Simulation summary

r²SCAN gives Hf2InB (space group P63/mmc) a calculated density of 10.55 g cm⁻³, an E_hull (compound itself excluded from the hull) of 60 meV/atom, a crystal binding energy relative to isolated atoms of 5.84 eV/atom and a Fermi-level density of states of 0.48 per eV per atom.

r²SCAN gives BeLu2Si (space group #11) a calculated density of 8.20 g cm⁻³, an E_hull (compound itself excluded from the hull) of 53 meV/atom, a crystal binding energy relative to isolated atoms of 4.79 eV/atom and a Fermi-level density of states of 0.52 per eV per atom.

r²SCAN gives L12 Ni3Mn (space group #221) a calculated density of 8.59 g cm⁻³, an E_hull (compound itself excluded from the hull) of -33 meV/atom, a crystal binding energy relative to isolated atoms of 4.50 eV/atom and a Fermi-level density of states of 0.44 per eV per atom.

r²SCAN predicts that CaTi2Bi2O (space group P4/mmm) has a calculated density of 7.07 g cm⁻³, an E_hull (compound itself excluded from the hull) of 54 meV/atom, a crystal binding energy relative to isolated atoms of 4.44 eV/atom and a Fermi-level density of states of 0.24 per eV per atom.

r²SCAN gives Sn2Ir (space group #225) a calculated density of 11.06 g cm⁻³, an E_hull (compound itself excluded from the hull) of -45 meV/atom, a crystal binding energy relative to isolated atoms of 4.85 eV/atom and a Fermi-level density of states of 0.40 per eV per atom.

r2SCAN+rVV10 predicts that SiTe2 (space group #14) has a calculated density of 4.66 g cm⁻³, an E_hull (compound itself excluded from the hull) of 7 meV/atom and a crystal binding energy relative to isolated atoms of 3.35 eV/atom. As measured, SiTe2 (CdI2 type, P-3m1) has a density of 4.39 g/cm³ (pycnometry).

r2SCAN+U+rVV10 predicts that Co2P2O7 (space group #12) has a calculated density of 4.11 g cm⁻³ and an E_hull (compound itself excluded from the hull) of 9 meV/atom.

r²SCAN gives Ru3Sr2O10 (space group #2) a calculated density of 5.33 g cm⁻³ and a crystal binding energy relative to isolated atoms of 5.04 eV/atom.

optB86b-vdW predicts that Mg2Ga2Te5 (space group P-3m1) has a calculated density of 5.07 g cm⁻³ and an E_hull (compound itself excluded from the hull) of 18 meV/atom.

r²SCAN predicts that K2Se3 (space group #36) has a calculated density of 3.38 g cm⁻³, an E_hull (compound itself excluded from the hull) of -30 meV/atom and a crystal binding energy relative to isolated atoms of 2.81 eV/atom. Measurements on it find a density of 3.31 g/cm³ (directly measured, not X-ray density).

r²SCAN predicts that ScSbTe3 (space group #62) has a calculated density of 5.40 g cm⁻³, an E_hull (compound itself excluded from the hull) of 12 meV/atom and a crystal binding energy relative to isolated atoms of 3.45 eV/atom.

r2SCAN+rVV10 gives Sr2O2F2 (space group #12) a calculated density of 4.59 g cm⁻³, an E_hull (compound itself excluded from the hull) of 27 meV/atom and a crystal binding energy relative to isolated atoms of 5.09 eV/atom.

r²SCAN predicts that petedunnite (ZnCaSi2O6) (space group #15) has a calculated density of 3.85 g cm⁻³, an E_hull (compound itself excluded from the hull) of 9 meV/atom and a crystal binding energy relative to isolated atoms of 5.85 eV/atom.

r²SCAN predicts that CrTa2S6 (space group P-31m) has a calculated density of 5.81 g cm⁻³, an E_hull (compound itself excluded from the hull) of 96 meV/atom, a crystal binding energy relative to isolated atoms of 5.15 eV/atom and a Fermi-level density of states of 0.18 per eV per atom.

r²SCAN predicts that SnInZr (space group #63) has a calculated density of 7.91 g cm⁻³, an E_hull (compound itself excluded from the hull) of 6 meV/atom, a crystal binding energy relative to isolated atoms of 4.20 eV/atom and a Fermi-level density of states of 0.46 per eV per atom.

r2SCAN+U gives FeK3O3 (space group #12) a calculated density of 2.94 g cm⁻³ and an E_hull (compound itself excluded from the hull) of 10 meV/atom.